Simulation summary

* hexagonal WTa3Se8 in P-6m2, No. 187: HSE06 (remark: doubtful: it includes the strain energy of another functional's geometry) heat of formation -0.85 eV atom⁻¹